First-principles data

O vacancy near the amorphous Al2O3/amorphous InGaZn4O7 interface, distance to interface 2 = 2.6 Å, in a-InGaZn4O7, In coordination number 3 by HSE06 hybrid DFT (remark: one site in one model; this method missed its lab check) => isotropic In-115 hyperfine coupling of the atom with the most spin (charge state +1) 1192.4 MHz
O vacancy near the amorphous Al2O3/amorphous In3GaZn2O8 interface, at a depth of 2.0 Å in amorphous Al2O3 from interface 1, with 2 Al and 1 In nearest neighbors by HSE06 hybrid DFT (remark: one site in one model; this method missed its lab check) => isotropic In-115 hyperfine coupling of the atom with the most spin (charge state +1) 9551.5 MHz
oxygen vacancy near the a-SiO2/a-InGaZnO4 interface (model 2), distance to interface 1 = 0.5 Å, in a-InGaZnO4, nearest neighbors 1 × In, 1 × Si, 1 × Zn by HSE06 hybrid DFT (remark: one site in one model; this method missed its lab check) => isotropic In-115 hyperfine coupling of the atom with the most spin (charge state +1) 4678.3 MHz
O vacancy near the interface of amorphous Al2O3 on bixbyite In2O3(001), 7.3 Å into the bixbyite In2O3 from interface 1, at a site bonded to 4 In by HSE06 hybrid DFT (remark: one site in one model; this method missed its lab check) => isotropic In-115 hyperfine coupling of the atom with the most spin (charge state +1) 1181.0 MHz